Calculated properties

| compound | space group | system | functional | remark | ΔEf [eV/atom] | measured |
|---|---|---|---|---|---|---|
| CaLaGaPb | Amm2, No. 38 | - | vdW-DF3-opt1 | - | -0.6 | - |
| TaCoPtAl | F4̄3m, No. 216 | - | RPA@PBEsol | doubtful: it includes the strain energy of another functional's geometry | -0.5 | - |
| Y₃Sc₂AlN₆ | Pmm2, No. 25 | - | SCAN | doubtful: it includes the strain energy of another functional's geometry | -1.8 | - |
| MgZn₃S₂Se₂ | Fmm2, No. 42 | - | DFT-r2SCAN | - | -1.1 | - |
| Mg₂AuInS₄ | I4̄2m, No. 121 | - | DFT-r2SCAN | - | -1.0 | - |
| TiPt₇ | Fm3̄m, No. 225 | - | PET-OMat-S (machine-learned potential) | - | -0.4 | - |
| RbMgIrCl6 | P312 | - | DFT-PBEsol | - | -1.3 | - |
| Li₅SbO₄ | C2/m, No. 12 | - | WC | doubtful: it includes the strain energy of another functional's geometry | -1.6 | - |
| Nb5Se4 | I4/m | - | SevenNet-l3i5 (machine-learned potential) | - | -0.7 | - |
| Sc₃Y₂Al₂N₇ | R3m, No. 160 | - | DFT-PBEsol | - | -1.7 | - |
| U₂N₂Se | P3̄m1, No. 164 | - | DFT-PBEsol | - | -1.5 | - |
| NiPt₂Cu₄ | R3m, No. 160 | - | DFT-r2SCAN | doubtful: it includes the strain energy of another functional's geometry | 0.0 | - |
| CrNi₆Pb | P4/mmm, No. 123 | - | DFT (LDA) | doubtful: it includes the strain energy of another functional's geometry | 0.1 | - |
| Ga₄Al₃Sb₄As₃ | R3m, No. 160 | - | PET-OMAD-S (machine-learned potential) | - | -0.2 | - |
| TiNb₂Pb | P4₂/mmc, No. 131 | - | PET-OMat-S (machine-learned potential) | - | 0.0 | - |
| Ti6C5O | C2/m | - | DFT-PBEsol | - | -1.3 | - |
| Nd₂Ru₂Al₂C | C2/m, No. 12 | - | DFT-PBEsol | - | -0.4 | - |
| Cu3AsS4 | P-43m | - | DFT-r2SCAN | - | -0.3 | Cu3AsS4 (phase not stated): formation enthalpy = -172.2 kJ/mol (298 K, EMF) |
| lead sulfide (PbS) | I4/mmm, No. 139 | - | DFT-HSE06 | doubtful: it includes the strain energy of another functional's geometry | -0.5 | PbS (Fm-3m): formation enthalpy = -100 kJ/mol (298 K) |
| La2Fe2SiGe3 | Cm | - | PET-OMat-S (machine-learned potential) | - | -0.6 | - |
| Sr₂PdLiAs₂ | Pmma, No. 51 | - | MACE-MPA-0 (machine-learned potential) | - | -0.9 | - |
| TiNbO₄ | I4̄m2, No. 119 | - | DFT-PBEsol | - | -2.9 | - |
| Ti₃NiS₆ | R3̄, No. 148 | - | mBEEF | doubtful: it includes the strain energy of another functional's geometry | -1.2 | - |
| AlBiTe | Pnma, No. 62 | - | vdW-DF-cx | doubtful: it includes the strain energy of another functional's geometry | -0.3 | - |
| IrAuS₄ | P2/m, No. 10 | - | DFT-r2SCAN | - | -0.4 | - |
| Co₃Pt₅ | Cmmm, No. 65 | FM state | DFT-r2SCAN | doubtful: the run may have ended in a false, metastable or unconverged electronic or spin state | -0.1 | - |
| HgCd₂SnS₄ | Cmmm, No. 65 | - | PET-MAD-S 1.6 (machine-learned potential) | - | -0.5 | - |
| Sc4VP5 | Immm | - | DFT-r2SCAN | - | -1.5 | - |
| cesium tetrafluoroargentate(III) (CsAgF₄) | P4/mmm, No. 123 | - | DFT (LDA) | - | -1.9 | - |
| Sr₂Zn₄Ga₃Sn | P4̄m2, No. 115 | - | PET-MAD-S 1.6 (machine-learned potential) | - | -0.4 | - |
| Mg₃RuPd₂Pb₃ | P6̄2m, No. 189 | - | TM | doubtful: it includes the strain energy of another functional's geometry | -0.2 | - |
| TaCoNi₂ | Pmmn, No. 59 | - | MS-B86bl | doubtful: it includes the strain energy of another functional's geometry | -0.3 | - |